Computed values

- C4H5CuN2S3 (P21/c): r2SCAN+rVV10 shifted to the HSE06 gap E_onset (direct absorption, α = 1/μm) 2.97 eV, computed excess of the optical onset over the energy gap 0.06 eV, E_onset (direct absorption, α = 10/μm) 3.19 eV, coefficient of direct absorption for 589 nm light 0.00 per μm, ideal solar cell efficiency for a 0.5 μm thick absorber with direct absorption only 4.9 %
- orthorhombic Na2LiTlCl4 (sodium lithium thallium chloride) (#63): r2SCAN shifted to the HSE06 gap + SOC E_onset (direct absorption, α = 1/μm) 5.19 eV, computed excess of the optical onset over the energy gap 0.34 eV, E_onset (direct absorption, α = 10/μm) 5.22 eV, coefficient of direct absorption for 589 nm light 0.00 per μm, ideal solar cell efficiency for a 0.5 μm thick absorber with direct absorption only 0.0 %